{"formula": "AlN(0001), with NH2 on three in four of the top Al atoms and NH3 on the rest, carrying the product of Mo(PhEt)2 → Mo(PhEt)* + PhEt", "case": "H2 adsorbed, 1.00 nm² cell", "xc": "optB88-vdW//r2SCAN+rVV10", "remark": "not checked against measurements; its electronic state is in doubt; the polar slab has an unscreened field; the precursor's own reaction is doubtful", "molecular E_ads, negative for exothermic adsorption [eV]": -0.11}
{"formula": "bare Mo(110)", "case": "Mo(CO)6 adsorbed on a full inhibitor layer of diethyl sulfide (bound by Et2S → C2H5S* + C2H5*; 2.6 per nm²), less one molecule per cell,, 1.54 nm² cell", "xc": "optB88-vdW//r2SCAN+rVV10", "remark": "not checked against measurements; the adsorbed molecule has taken so much charge that it has all but reacted; the inhibitors move aside, over an unknown barrier; the reference layer relaxed to a lower form", "molecular E_ads, negative for exothermic adsorption [eV]": -3.39}
{"formula": "F-terminated amorphous HfO2 (6.7 F nm⁻²)", "case": "tetrakis(ethylmethylamido)hafnium adsorbed, simulation cell cross-section 1.19 nm²", "xc": "optB88-vdW//r2SCAN+rVV10", "remark": "not checked against measurements; crowded by its periodic images; one patch of a glass that a learned potential made; the slab has a lower form", "molecular E_ads, negative for exothermic adsorption [eV]": -2.77}
{"formula": "bare Ir(111)", "case": "HfCl4 adsorbed on a full inhibitor layer of (dimethylamino)trimethylsilane (bound by SiMe3(NMe2) → SiC5H14N* + ½ H2; 1.9 per nm²), 1.59 nm² cell", "xc": "r2SCAN+rVV10", "remark": "not checked against measurements; the inhibitors move aside, over an unknown barrier", "molecular E_ads, negative for exothermic adsorption [eV]": -1.14}
{"formula": "bare Ru(0001) surface", "case": "tricarbonyl(trimethylenemethane)ruthenium adsorbed on a full inhibitor layer of phenylphosphonic acid (bound by PhPO3H2 → PC6H6O3* + ½ H2; 1.9 per nm²), less one molecule per cell,, simulation cell cross-section 1.57 nm²", "xc": "rev-vdW-DF2//r2SCAN+rVV10", "remark": "not checked against measurements", "molecular E_ads, negative for exothermic adsorption [eV]": -3.36}
{"formula": "amorphous SiO2 surface bearing 4.1 OH groups per nm²", "case": "SiH2I2 adsorbed on a full inhibitor layer of (dimethylamino)trimethylsilane (bound by SiMe3(NMe2) + H* → SiC3H9* + C2H7N; 2.8 per nm²), less one molecule per cell,, simulation cell cross-section 1.45 nm²", "xc": "ωB97M-V//r2SCAN+rVV10", "remark": "not checked against measurements; one patch of a glass that a learned potential made; the slab has a lower form", "molecular E_ads, negative for exothermic adsorption [eV]": -0.60}
{"formula": "bare W(110) surface", "case": "HfCl4 adsorbed on a full inhibitor layer of octylphosphonic acid (bound by OctPO3H2 → PC8H18O3* + ½ H2; 5.4 per nm²), less one molecule per cell,, simulation cell cross-section 1.48 nm²", "xc": "rev-vdW-DF2//r2SCAN+rVV10", "remark": "not checked against measurements; the reference layer relaxed to a lower form", "molecular E_ads, negative for exothermic adsorption [eV]": -0.35}
{"formula": "β-Si3N4(0001) with 6.0 OH and 6.0 NH per nm², carrying the product of O-H* + Mo(PhEt)2 → O-Mo(PhEt)(PhEt·H)*", "case": "H2 adsorbed, 1.50 nm² cell", "xc": "ωB97M-V//r2SCAN+rVV10", "remark": "not checked against measurements; the reference surface relaxed to a lower form; the slab has a lower form", "molecular E_ads, negative for exothermic adsorption [eV]": -0.09}
{"formula": "amorphous TiO2 with 4.1 OH per nm², carrying the product of O-H* + RuCpEt(CO)2 → O-Ru(C5H5)(CO)2* + C2H6", "case": "H2 adsorbed, 1.46 nm² cell", "xc": "r2SCAN+rVV10", "remark": "not checked against measurements; one patch of a glass that a learned potential made", "molecular E_ads, negative for exothermic adsorption [eV]": -0.09}
{"formula": "Si(100)-(2×1) with H-Si-Si-H surface dimers (one H per dimer atom)", "case": "bis(cyclopentadienyl)nickel adsorbed, simulation cell cross-section 1.18 nm²", "xc": "HSE06-D3(BJ)//r2SCAN+rVV10", "remark": "not checked against measurements", "molecular E_ads, negative for exothermic adsorption [eV]": -0.60}
{"formula": "bare Pt(111) surface", "case": "tetrakis(dimethylamido)hafnium adsorbed on a full inhibitor layer of butylphosphonic acid (bound by BuPO3H2 → PC4H10O3* + ½ H2; 4.8 per nm²), simulation cell cross-section 1.67 nm²", "xc": "rev-vdW-DF2//r2SCAN+rVV10", "remark": "not checked against measurements", "molecular E_ads, negative for exothermic adsorption [eV]": -1.02}
{"formula": "amorphous MoO3 surface bearing 4.1 OH groups per square nanometer, a model of the native oxide on Mo metal", "case": "(2,4-dimethylpentadienyl)(ethylcyclopentadienyl)ruthenium adsorbed, simulation cell cross-section 1.46 nm²", "xc": "HSE06-D3(BJ)//r2SCAN+rVV10", "remark": "not checked against measurements; an electron probably moves on adsorption; its electronic state is in doubt; one patch of a glass that a learned potential made; the adsorbed molecule is an ion", "molecular E_ads, negative for exothermic adsorption [eV]": -2.00}